{"formula": "amorphous Ga-Zn oxide (Ga:Zn = 1:2)", "case": "O atom (bonded to 2 Ga and 1 Zn at 1.81 to 2.01 Å), defect-free, quenched sample 3", "xc": "HSE06 on r²SCAN geometries", "remark": "such values missed their lab check; a learned potential made the glass; the sign means little, as η is near 1", "quadrupole coupling C_Q of ¹⁷O [MHz]": 5.85}
{"formula": "amorphous 1:4:1 indium-gallium-zinc oxide", "case": "O atom (bonded to 3 In and 1 Ga; 2.66 Å from the defect) at interstitial H (charge -1; as H on metal; nearest metals Ga at 1.6 Å, Ga at 1.6 Å, Ga at 2.5 Å, Ga at 3.1 Å and Ga at 3.3 Å)", "xc": "HSE06 on r²SCAN geometries", "remark": "such values missed their lab check; a learned potential made the glass; usually not the lowest form at this charge; includes a lasting rearrangement of the glass", "quadrupole coupling C_Q of ¹⁷O [MHz]": 2.16}
{"formula": "amorphous gallium zinc oxide with an atomic Ga:Zn ratio of 1:1", "case": "O atom (bonded to 2 Ga and 1 Zn; 3.13 Å from the defect) at interstitial H (charge -1; as H on metal; nearest metals Zn at 1.6 Å, Zn at 1.8 Å, Ga at 2.9 Å, Zn at 3.2 Å and Zn at 3.3 Å)", "xc": "LAK on r²SCAN geometries", "remark": "such values missed their lab check; a learned potential made the glass; usually not the lowest form at this charge", "quadrupole coupling C_Q of ¹⁷O [MHz]": 5.80}
{"formula": "amorphous 2:3:1 indium-gallium-zinc oxide", "case": "O atom (bonded to 1 In and 2 Ga; 3.72 Å from the defect) at interstitial H (charge -1; as H on metal; nearest metals Ga at 1.5 Å, Ga at 2.5 Å, Ga at 2.7 Å, In at 2.9 Å and In at 3.2 Å)", "xc": "DFT (r2SCAN)", "remark": "such values missed their lab check; a learned potential made the glass; usually not the lowest form at this charge", "quadrupole coupling C_Q of ¹⁷O [MHz]": 5.69, "field-gradient asymmetry η": 0.44}
{"formula": "amorphous gallium zinc oxide with an atomic Ga:Zn ratio of 5:1", "case": "O atom (bonded to 2 Ga and 1 Zn at 1.83 to 1.91 Å), quenched, defect-free, sample ID 3", "xc": "HSE06 on r²SCAN geometries", "remark": "such values missed their lab check; a learned potential made the glass", "quadrupole coupling C_Q of ¹⁷O [MHz]": 4.76}
{"formula": "amorphous indium gallium oxide with an atomic In:Ga ratio of 1:1", "case": "O atom (bonded to 2 In and 1 Ga; 3.39 Å from the defect) at interstitial H (charge -1; as H on metal; nearest metals In at 1.8 Å, In at 2.0 Å, Ga at 3.1 Å, Ga at 3.5 Å and Ga at 3.7 Å)", "xc": "DFT (r2SCAN)", "remark": "such values missed their lab check; a learned potential made the glass; usually not the lowest form at this charge", "quadrupole coupling C_Q of ¹⁷O [MHz]": 5.46, "field-gradient asymmetry η": 0.33}
{"formula": "amorphous indium gallium oxide with an atomic In:Ga ratio of 1:2", "case": "O atom (bonded to 1 In and 2 Ga at 1.85 to 2.05 Å), quenched, defect-free, sample ID 4", "xc": "DFT (r2SCAN)", "remark": "such values missed their lab check; a learned potential made the glass", "quadrupole coupling C_Q of ¹⁷O [MHz]": 5.22, "field-gradient asymmetry η": 0.32}
{"formula": "amorphous indium zinc oxide with an atomic In:Zn ratio of 1:3", "case": "O atom (neighbours Zn at 1.92 Å (which has 4 O), Zn at 1.93 Å (4 O), Zn at 1.96 Å (3 O), Zn at 1.97 Å (4 O); 2.51 Å from the defect) at an O vacancy holding two H (charge 0; as two H on metals; the missing O was bonded to 1 In and 3 Zn; nearest metals In at 2.0 Å, Zn at 2.1 Å, Zn at 2.1 Å, Zn at 2.3 Å and In at 3.3 Å)", "xc": "LAK on r²SCAN geometries", "remark": "such values missed their lab check; a learned potential made the glass", "quadrupole coupling C_Q of ¹⁷O [MHz]": -1.03, "field-gradient asymmetry η": 0.51}